Simulation summary

r2SCAN ΔSCF on r2SCAN+rVV10 geometries run on pristine Rh(111), C atom (bonded to 3 H and C; one of 2 alike) of intact adsorbed HNEt2, adsorbed at an areal density of 1.01/nm² (remark: its lab check passed, but had no case like this) finished: binding energy of the C 1s photoemission line (zero at the Fermi level, calibrated using one measured line) = 284.68 eV
HSE06 ΔSCF on r2SCAN+rVV10 geometries run on Si(100)-(2×1), with one H on each dimer atom, C atom (in C7H9Mn; bonded to H, 2 C and Mn; one of 4 alike) of the adsorbed product of the step Si-H* + Mn(EtCp)2 → Si-Mn(EtCp)* + EtCpH, coverage 0.85 per nm² (remark: its lab check passed, but had no case like this; the product may have lower forms) finished: binding energy Eb of the carbon 1s level with respect to the vacuum level of the surface without adsorbates (calibrated to one measured line) = 289.49 eV
PBEsol ΔSCF on r2SCAN+rVV10 geometries run on pristine Ta(110), C atom (in C2H5Al; bonded to 2 H and Al, and to 2 Ta of the surface) of reacted AlMe2Cl (split into C2H5Al (on Ta), H (on Ta) and Cl (on Ta)), adsorbed at an areal density of 0.81/nm² (remark: its lab check passed, but had no case like this; other products may be lower) finished: binding energy of the C 1s photoemission line (zero at the Fermi level, calibrated using one measured line) = 283.38 eV
HSE06 ΔSCF on r2SCAN+rVV10 geometries run on hydroxylated monoclinic ZrO2(-111), with 4.5 bridging OH per nm², C atom (bonded to 3 H and N; one of 6 alike) of intact adsorbed ZrCp(NMe2)3, coverage 0.75 per nm² (remark: its lab check passed, but had no case like this; partly dissociated, with a bond stretched by over 18%; a bond of the surface opens) finished: binding energy Eb of the carbon 1s level with respect to the vacuum level of the surface without adsorbates (calibrated to one measured line) = 289.70 eV
RPBE ΔSCF on r2SCAN+rVV10 geometries run on pristine NiSi(010) in the Pnma setting with b as the smallest lattice parameter, C atom (bonded to 3 H and N; one of 2 alike) of intact adsorbed SiH3(NMe2), adsorbed at an areal density of 0.89/nm² (remark: its lab check passed, but had no case like this; the thin slab distorts; the surface is metastable, as it has a lower form) finished: binding energy of the C 1s photoemission line (zero at the Fermi level, calibrated using one measured line) = 285.97 eV
PBEsol ΔSCF on r2SCAN+rVV10 geometries run on bare β-Ga2O3(010), C atom (bonded to 3 H and N; one of 4 alike) of intact adsorbed SiMe2(NMe2)2, coverage 0.73 per nm² (remark: its lab check passed, but had no case like this; the surface is metastable, as it has a lower form; at best metastable, as a reacted form is lower) finished: binding energy Eb of the carbon 1s level with respect to the vacuum level of the surface without adsorbates (calibrated to one measured line) = 291.96 eV
PBEsol ΔSCF on r2SCAN+rVV10 geometries run on α-cristobalite SiO2(101) with 4.9 single silanols per nm², C atom (in a molecule with no bond to the surface; bonded to 3 H and C; one of 4 alike) of intact adsorbed Ni(acac)2, coverage 0.61 per nm² (remark: its lab check passed, but had no case like this) finished: binding energy Eb of the carbon 1s level with respect to the vacuum level of the surface without adsorbates (calibrated to one measured line) = 290.74 eV
HSE06 ΔSCF on r2SCAN+rVV10 geometries run on fluorinated wurtzite ZnO(10-10) (F coverage 11.9 nm⁻²), C atom (in C5HF6O2; bonded to H and 2 C) of reacted hexafluoroacetylacetone (enol) (split into C5HF6O2 (on Zn) and H (on O)), adsorbed at an areal density of 0.75/nm² (remark: its lab check passed, but had no case like this; the surface is metastable, as it has a lower form; other products may be lower) finished: binding energy Eb of the carbon 1s level with respect to the vacuum level of the surface without adsorbates (calibrated to one measured line) = 291.27 eV
PBEsol ΔSCF on r2SCAN+rVV10 geometries run on amorphous Al2O3 with a surface fluorine density of 7.2 nm⁻², C atom (bonded to 3 H and N; one of 4 alike) of intact adsorbed SiMe2(NMe2)2, adsorbed at an areal density of 0.90/nm² (remark: its lab check passed, but had no case like this; one small patch, and a learned potential made the glass; the surface is metastable, as it has a lower form) finished: binding energy Eb of the carbon 1s level with respect to the vacuum level of the surface without adsorbates (calibrated to one measured line) = 292.46 eV
PBEsol ΔSCF on r2SCAN+rVV10 geometries run on gaseous dicobalt octacarbonyl (Co2(CO)8), C atom (bonded to O and Co; one of 6 alike), isolated molecule finished: C 1s BE (vs. E_vac, one-point calibration to experiment) = 293.83 eV, C 1s CLS relative to C coordinated to 4 H in an isolated CH4 molecule = 2.99 eV
RPBE ΔSCF on r2SCAN+rVV10 geometries run on (111)-oriented TiN with one NH on every N site of the next growth layer, C atom (bonded to 3 H and Al; one of 2 alike) of intact adsorbed AlMe2Cl, adsorbed at an areal density of 1.08/nm² (remark: its lab check passed, but had no case like this; an idealized termination; a bond of the surface opens; the hole is probably overscreened in this small cell) finished: binding energy of the C 1s photoemission line (zero at the Fermi level, calibrated using one measured line) = 283.58 eV
r2SCAN ΔSCF on r2SCAN+rVV10 geometries run on clean (110)-oriented In0.5Ga0.5As surface, C atom (bonded to 2 C and N) of intact adsorbed aniline, adsorbed at an areal density of 0.69/nm² (remark: its lab check passed, but had no case like this; the alloy is an ordered stand-in; less sure, as electrons probably drifted into a level that the hole pulls down) finished: binding energy Eb of the carbon 1s level with respect to the vacuum level of the surface without adsorbates (calibrated to one measured line) = 291.02 eV